Computed values

With DFT (r2SCAN), we obtain for trigonal PtIrCa6 (P-31c, trigonal) a nearest neighbours (Ca–Ir) of 2.78 Å and a nearest neighbours (Ca–Pt) of 2.84 Å.